| Crystal | Symmetry | Theory | Calculated E_gap [eV] | observed |
|---|---|---|---|---|
| chalcopyrite AGS | I-42d, #122 | evGW0@r2SCAN | 2.40 | band gap 2.68 eV (chalcopyrite) |